Calculated properties

rev-vdW-DF2 gives Rh(acac)3 adsorbed on Rh(111) precovered with 3.8 CO per nm² (1.57 nm² cell, acac: acetylacetonate) a minimum adsorbate–surface C–Rh distance of 2.17 Å, a minimum adsorbate–surface O–Rh distance of 2.02 Å, a maximum C-C bond length within the adsorbate of 1.51 Å, a maximum Rh-O bond length within the adsorbate of 2.08 Å and a maximum C-O bond length within the adsorbate of 1.40 Å.